DFT results

r²SCANh gives BaMg8Cd7O16 (P-1) a net magnetic moment μ of 0.00 Bohr magnetons per atom.
r²SCAN+rVV10 gives 2H-MoS2 (P63/mmc) a net magnetic moment μ of 0.00 Bohr magnetons per atom.